Simulation summary

Compound  Case  Method  Remark  Thermochemical threshold energy at 0 K [eV]
gas-phase dissociative ionization e⁻ + HfCp(NMe2) → Hf(NMe2) + Cp⁺ + 2 e⁻  -  CCSD(T)//ωB97X-D3(BJ)  not checked against measurements  12.56
gas-phase dissociative electron attachment e⁻ + BCpMe2 → BMe2 + Cp⁻  -  CCSD(T)//ωB97X-D3(BJ)  not checked against measurements  1.90
gas-phase ion-pair formation e⁻ + SbMe2Ph → SbMePh⁺ + CH3⁻ + e⁻  -  CCSD(T)//ωB97X-D3(BJ)  not checked against measurements  9.47
gas-phase dissociative electron attachment e⁻ + ScEt2(OH) → ScEt(OH)⁻ + C2H5  -  CCSD(T)//ωB97X-D3(BJ)  not checked against measurements  2.02
the gas-phase ion-pair formation e⁻ + Mg(NH2)(NEt2) → Mg(NEt2)⁺ (rearranged) + NH2⁻ + e⁻  -  CCSD(T)//ωB97X-D3(BJ)  not checked against measurements  9.49
the gas-phase dissociative ionization e⁻ + Mg(EtCp)F → MgF + EtCp⁺ + 2 e⁻  -  r²SCAN-D4//ωB97X-D3(BJ)  not checked against measurements; a ground state's spin is unsure  11.04
the gas-phase dissociative electron attachment e⁻ + BMe2(SiMe3) → BMe(SiMe3) + CH3⁻  -  r²SCAN-D4//ωB97X-D3(BJ)  not checked against measurements  4.04
gas-phase dissociative ionization e⁻ + La(NH2)(OEt)2 → La(NH2)(OEt) + OEt⁺ (rearranged) + 2 e⁻  -  PBE0-D3(BJ)//ωB97X-D3(BJ)  not checked against measurements  10.84
gas-phase dissociative electron attachment e⁻ + P(NEt2)2(OH) → P(NEt2)(OH) + NEt2⁻  -  PBE0-D3(BJ)//ωB97X-D3(BJ)  not checked against measurements  2.27
the gas-phase ion-pair formation e⁻ + TaCl5(OH2) → TaCl4(OH2)⁺ + Cl⁻ + e⁻  -  CCSD(T)//ωB97X-D3(BJ)  not checked against measurements  6.95
gas-phase dissociative electron attachment e⁻ + SnCpCl3 → SnCpCl2⁻ + Cl  -  B2GP-PLYP-D3(BJ)//ωB97X-D3(BJ)  not checked against measurements  -0.21
heterolytic Cl⁻ loss from the isolated WCl5(pyridine) complex under electron impact, yielding WCl4(pyridine)⁺ with the electron scattered  py: pyridine  PBE0-D3(BJ)//ωB97X-D3(BJ)  not checked against measurements  6.49
gas-phase dissociative electron attachment e⁻ + IrCp(CO) → Ir(CO)⁻ + Cp  -  CCSD(T)//ωB97X-D3(BJ)  not checked against measurements; a ground state's spin is unsure  1.75
gas-phase dissociative ionization e⁻ + SnCl2(NEtMe) → SnCl(NEtMe) + Cl⁺ + 2 e⁻  -  CCSD(T)//ωB97X-D3(BJ)  not checked against measurements  15.00
the gas-phase ion-pair formation e⁻ + CrO2H(NMe2) → CrO2(NMe2)⁺ + H⁻ + e⁻  -  B2GP-PLYP-D3(BJ)//ωB97X-D3(BJ)  not checked against measurements; the double hybrid and the other functionals disagree  13.81
gas-phase electron-impact dissociative ionization FeI(CO)3 + e⁻ → CO⁺ + FeI(CO)2 + 2e⁻  -  CCSD(T)//ωB97X-D3(BJ)  not checked against measurements; some of this molecule's thresholds have a large triples correction; a ground state's spin is unsure  15.11